With ωB97M-V//r2SCAN+rVV10, we obtain for the etch step (*Si)2SiCl2 + HCl(g) → (*Si)SiCl3 + *SiH (HCl breaking the Si-Si back bond; once the site has reacted with 1 HCl) on Si(111), with one H on each top Si atom (1.15 nm² cell) (remark: r2SCAN+rVV10 missed its lab check on barriers) an activation barrier relative to the adsorbed state of 2.01 eV, an energy of the transition state relative to the isolated reactants of 1.81 eV and a reverse activation barrier, E_a,rev of 2.35 eV.